## Co2Np (space group #166)
PBEsol results
crystal density: 15.12 g cm⁻³
mean nearest-neighbour (NN) spacing: 2.521 Å
lattice parameter a: 4.824 Å
unit-cell edge length c: 11.61 Å
average Co-site bond length (6 nearest neighbors): 2.398 Å

## YZr2Co4Zn (space group R-3m)
r²SCAN results
crystal density: 7.566 g cm⁻³
mean nearest-neighbour (NN) spacing: 2.604 Å
lattice parameter a: 4.439 Å
unit-cell edge length c: 22.09 Å
average Co-site bond length (14 nearest neighbors): 2.916 Å

## MgK2SiTeSe3 (space group Cm)
PBEsol results
crystal density: 3.748 g cm⁻³
mean nearest-neighbour (NN) spacing: 2.621 Å
lattice parameter a: 6.711 Å
lattice parameter b: 11.57 Å
unit-cell edge length c: 6.499 Å
angle between the a and c axes of the conventional cell: 119.6 degrees

## BeHg3STe3 (space group R3m)
r²SCAN results
crystal density: 7.137 g cm⁻³
mean nearest-neighbour (NN) spacing: 2.592 Å
lattice parameter a: 4.367 Å
unit-cell edge length c: 43.34 Å
average Be-site bond length (4 nearest neighbors): 2.565 Å

## CoCu3Ni (space group #8)
PBEsol results
crystal density: 9.355 g cm⁻³
mean nearest-neighbour (NN) spacing: 2.446 Å
lattice parameter a: 10.60 Å
lattice parameter b: 3.519 Å
unit-cell edge length c: 10.27 Å
angle between the a and c axes of the conventional cell: 121.0 degrees

## Sc3Au2Ga (space group P4/mmm)
PBEsol results
crystal density: 8.860 g cm⁻³
mean nearest-neighbour (NN) spacing: 2.881 Å
lattice parameter a: 3.338 Å
unit-cell edge length c: 10.07 Å
average Ga-site bond length (14 nearest neighbors): 3.070 Å

## Al7N2P2Sb3 (space group R3m)
r²SCAN results
crystal density: 3.659 g cm⁻³
mean nearest-neighbour (NN) spacing: 2.260 Å
lattice parameter a: 3.869 Å
unit-cell edge length c: 67.63 Å
mean first-shell distance at the Al site: 2.404 Å

## HgCd4Se5 (space group I-4)
PBEsol results
crystal density: 6.113 g cm⁻³
mean nearest-neighbour (NN) spacing: 2.639 Å
lattice parameter a: 9.647 Å
unit-cell edge length c: 6.101 Å
average Hg-site bond length (4 nearest neighbors): 2.659 Å